B1 Fe1 Ta1 (space group P$\bar{6}$2m) by r²SCAN => electronic density of states near the Fermi level (within about 0.2 eV) 0.602 states/eV per atom